crystal & symmetry & method & remark & result \\
\hline
LiAg2NbSe2S2 & No. 3 & optB88-vdW & - & formation energy from the elements -0.70 eV/atom \\
SrCu4Ag & No. 160 & PBEsol+D3(BJ) & doubtful & mixing energy relative to SrAg5 and SrCu5 in the F-43m structure 40.28 meV/atom \\